Simulation summary

* polar orthorhombic (Pca21) Hf₀.₅Zr₀.₅O₂ with N on 3.12% of the anion sites and compensating vacancies on 1.56% of the O sites, (111) layer under equibiaxial strain of 0%, one Hf₁₆Zr₁₆O₆₁N₂ special quasi-random cell, domain-wall-free polarization reversal through the tetragonal phase: HSE06 on r2SCAN+rVV10 geometries computed bandgap (at the transition state) 4.80 eV
* amorphous In-Ga-Zn oxide (In:Ga:Zn = 1:2:1), O atom (bonded to 1 In, 1 Ga and 1 Zn; 3.33 Å from the defect) at an O vacancy (charge 0; the missing O was bonded to 1 In and 2 Ga; nearest metals Ga at 1.5 Å, Ga at 1.8 Å, In at 2.9 Å, In at 2.9 Å and Zn at 3.2 Å): r²SCAN (remark: such values missed their lab check; a learned potential made the glass) C_Q (e²qQ/h) of ¹⁷O 5.13 MHz, electric field gradient asymmetry parameter 0.63
* gaseous BCl(NiPr2), name: chloro(diisopropylamido)boron: ωB97M-V//ωB97X-D3(BJ) (remark: not checked against measurements) IE_ad 5.75 eV
* Ir (Fm3̄m, #225), decohesion at a (111) layer of tungsten atoms substituting for iridium, W areal density 3.91 nm⁻², i.e. 1 per 4 in-plane primitive cells, uncharged cell, interlayer spacing 2.22 Å at the cut: PBEsol on rescaled r2SCAN geometries (remark: not checked against measurements) change in rigid work of separation per W atom relative to the pure crystal 0.58 eV, peak cohesive stress in unrelaxed cleavage, approximated by the stress at r2SCAN's peak-stress opening 46.4 GPa, relative change in cohesive strength vs. the pure crystal (estimated at the r2SCAN peak-stress separation) 3.8 %
* amorphous Ga2O3, O atom (bonded to 2 Ga; to 3 Ga without the defect; 3.11 Å from the defect) at an O vacancy (charge +2; the missing O was bonded to 2 Ga; nearest metals Ga at 2.5 Å, Ga at 2.9 Å, Ga at 3.2 Å, Ga at 3.4 Å and Ga at 3.6 Å): LAK on r2SCAN geometries (remark: such values missed their lab check; a learned potential made the glass; includes a lasting rearrangement of the glass) C_Q (e²qQ/h) of ¹⁷O -4.74 MHz
* MgZn₇Se₈ (F4̄3m, #216), substitutional As on the Se site (As(Se)), ordered-alloy host, Wyckoff position 16e, coordinated by 4 Zn atoms (mean bond length 2.47 Å), elemental reservoirs: HSE06 (remark: not checked against measurements) formation energy (E_F = E_g/2) 1.96 eV, ground-state defect charge for E_F − E_V = E_g/2 -1 e, E_form at the VBM (q = +1) 2.18 eV, E_form at the VBM (q = 0) 2.54 eV, E_form at the VBM (q = -1) 3.20 eV
* bare GaSb(110) slab, etch step *SbH2 + *SbH → *Sb + SbH3(g) (SbH3 forming from SbH2 and a neighbouring SbH; once the site has reacted with 3 HBr), in-plane cell area of 1.58 nm²: r2SCAN+rVV10 (remark: not checked against measurements; a better way to the gas may need less; a higher saddle may lie on the way; includes a rearrangement after desorption; other bonds change too; the initial surface may have a lower form; the path doesn't form the gaseous product) effective barrier (largest energy rise from an earlier to a later state along the pathway, including desorption) 1.85 eV
* alpha-quartz GeO₂, substitutional F on the O site next to substitutional Y on the Ge site (F(O)–Y(Ge)), q = -2: r²SCAN average Bader charge of 3 O atoms 3.5 Å from the defect center -1.26 e, Bader charge of one Ge atom 3.7 Å from the defect center 2.48 e, Bader charge of one Ge atom 3.9 Å from the defect center 2.51 e, Bader charge of one O atom 3.9 Å from the defect center -1.26 e, Bader charge of one Ge atom 4.4 Å from the defect center 2.49 e
* Ge, substitutional Al dopant next to a F interstitial defect (Al(Ge)–Fᵢ), at the measured lattice, charge 0, C1 but nearly Cs symmetry, atom: the defect's F, with 1 Al and 1 Ge as neighbours: r²SCAN (remark: the cell may be too small) highest local vibrational mode (LVM) frequency with only this atom allowed to move 569 1/cm, second-highest vibrational wavenumber from the single-atom partial Hessian (all other atoms frozen) 198 1/cm, ν̃_E (softest axis, all other atoms fixed) 105 1/cm
* H interstitial in amorphous In-Hf-O (In:Hf = 5:1), sample-averaged: DD-PBE0 (remark: a learned potential made the glass; not checked against measurements) charge transition level ε(+1/-1) below the CBM using the lowest-energy site of each charge state (-1 state restricted to the hydride) -0.68 eV
* polar o-phase (Pca21) HfO₂ (111) film with 6 layers of metal ions and vacuum on both sides, c as the polar axis, (1×2) cell, adsorbates: 2 OH⁻ (positive face) and 2 H⁺ (negative face), defects per 90 Å² cell: 2 La_Hf and 1 V_O, dopant site: outermost cation layer at the negative polar face: r2SCAN+rVV10 (remark: not checked against measurements; includes a lasting rearrangement of the host) solution energy (hexagonal La₂O₃ consumed, monoclinic HfO₂ formed) -1.065 eV per La
* Se-doped cubic BN (F-43m) with 1.56% of the N sites substituted (1.3×10²¹ cm⁻³), periodically repeated neutral dopants, lattice constants fixed at the undoped r2SCAN values, no SOC: HSE06 on r2SCAN geometries (remark: this method missed its lab check) computed band gap change of the undoped host at the same electron concentration in a jellium background -0.063 eV, optical effective mass of the undoped host with the same number of electrons added in a jellium background 0.400 m_e, unscreened plasma energy ħω_p of the undoped host at the same electron density in jellium 2.14 eV